a-Al$_2$O$_3$ with OH coverage of 7.2 nm⁻², C atom (bonded to 3 H and C; one of 4 alike) of intact adsorbed Si(OEt)4, coverage 0.45 × 10¹⁴ cm⁻² by HSE06 ΔSCF on r2SCAN+rVV10 geometries (remark: its lab check passed, but had no case like this; one small patch, and a learned potential made the glass; the surface is metastable, as it has a lower form) → C 1s BE (vs. E$_{vac}$ of the adsorbate-free surface, one-point calibration to experiment) 290.53 eV